{"formula": "CsKTe5", "sg": "Cm", "xc": "r2SCAN+rVV10", "volume per atom [Å3/atom]": 39}
{"formula": "LiLa₂Pt₄Ge₃", "sg": "P4̄m2", "xc": "r2SCAN meta-GGA", "volume per atom [Å3/atom]": 19}
{"formula": "Rb2ScPuO6", "sg": "Fm-3m", "xc": "r2SCAN meta-GGA", "volume per atom [Å3/atom]": 14}
{"formula": "BaIn₃Sn", "sg": "Cmcm", "xc": "r2SCAN meta-GGA", "volume per atom [Å3/atom]": 31}
{"formula": "Zr4PtCu", "sg": "Cmmm", "xc": "r2SCAN meta-GGA", "volume per atom [Å3/atom]": 20}
{"formula": "CaZn₂In", "sg": "Fm3̄m", "xc": "r2SCAN meta-GGA", "volume per atom [Å3/atom]": 20}
{"formula": "Pd6Cu5Ag", "sg": "Cmmm", "xc": "r2SCAN meta-GGA", "volume per atom [Å3/atom]": 14}
{"formula": "CaNi₅Ga₂", "sg": "Immm", "xc": "r2SCAN meta-GGA", "volume per atom [Å3/atom]": 14}
{"formula": "SrCu₄Si", "sg": "Cmmm", "xc": "r2SCAN meta-GGA", "volume per atom [Å3/atom]": 16}
{"formula": "K₃PaTe₄", "sg": "Cmmm", "xc": "r2SCAN+rVV10", "volume per atom [Å3/atom]": 38}
{"formula": "CaY₂Ni", "sg": "P4/mmm", "xc": "r2SCAN meta-GGA", "volume per atom [Å3/atom]": 28}
{"formula": "La2Mg3Ag2", "sg": "C2/m", "xc": "r2SCAN meta-GGA", "volume per atom [Å3/atom]": 26}